Computed values

SnAl$_{3}$Ca$_{2}$Ge$_{4}$ in Cm, #8; hybrid DFT (HSE06); computed band gap: 0.00 eV
TiAgAl2 in P-6m2; hybrid DFT (HSE06); computed band gap: 0.00 eV
MoTi in I4/mmm, #139, at the lattice parameters of TiNb; r2SCAN+SOC; computed band gap: 0.00 eV
Cu$_{2}$ScYO$_{2}$Te$_{2}$ in P4mm, #99; HSEsol; computed band gap: 1.22 eV